RbAl(SeO₄)₂ (P-3, no. 147) by r2SCAN+SOC -> spin-splitting energy ΔE (VB) 0.00 meV, VB spin-splitting coefficient α 0.00 eV Å, conduction band spin-splitting energy 0.00 meV, conduction-band spin-splitting coefficient α 0.00 eV Å
KNaP₃ (Fmmm, no. 69) by r2SCAN+SOC -> spin-splitting energy ΔE (VB) 0.00 meV, VB spin-splitting coefficient α 0.00 eV Å, conduction band spin-splitting energy 0.00 meV, conduction-band spin-splitting coefficient α 0.00 eV Å
K₂B₂S₅ (Pnma, no. 62) by r2SCAN+SOC -> spin-splitting energy ΔE (VB) 0.00 meV, VB spin-splitting coefficient α 0.00 eV Å, conduction band spin-splitting energy 0.00 meV, conduction-band spin-splitting coefficient α 0.00 eV Å
CaZr4(PO4)6 (R-3) by r2SCAN+SOC -> spin-splitting energy ΔE (VB) 0.00 meV, VB spin-splitting coefficient α 0.00 eV Å, conduction band spin-splitting energy 0.00 meV, conduction-band spin-splitting coefficient α 0.00 eV Å